formula  symmetry  method  result
Ac₃CmZr₄O₁₄  No. 166  r²SCAN  fully spin-polarised energy range at the top of the valence band 0.71 eV; opposite-spin CBM relative to the overall CBM 0.10 eV
NiPdSi2  Pmc21  r²SCAN  ħω_p 5.11 eV; √⟨v_F²⟩ 7.33 ×10⁵ m/s; interconnect figure of merit ρλ 14.2 ×10⁻¹⁶ Ω m²; minimum plasma frequency 4.35 eV; maximum Drude plasma frequency 5.82 eV; figure of merit ρλ along the optimal transport axis 10.8 ×10⁻¹⁶ Ω m²
Y7Co2Bi2  Imm2  r²SCAN  Fermi-level density of states g(EF) in the presence of SOC 0.64 per eV per atom
ScPtSi  No. 189  r²SCAN  interband ε2 averaged over 800–2500 nm 17
Ac₄Co₃FeO₁₂  No. 2  r2SCAN+U  Co 3d electron count per atom (filled states) 7.0; normalized first moment of the occupied Co 3d projected density of states about the VBM -3.37 eV; Fe 3d electron count per atom (filled states) 5.6; normalized first moment of the occupied Fe 3d projected density of states about the VBM -6.33 eV; Ac 6d electron count per atom (filled states) 1.0; normalized first moment of the occupied Ac 6d projected density of states about the VBM -3.48 eV
EuY2Te4  P2/m  r2SCAN+rVV10  atomic volume 35 Å³/atom
CdInBr₂F  No. 11  r2SCAN+rVV10  energy above the convex hull 42 meV atom⁻¹; cohesive energy per atom 2.91 eV atom⁻¹; theoretical density 4.94 g/cm3
PtRuO4  Cmmm  r²SCAN  total magnetic moment per atom 0.0 μ_B/atom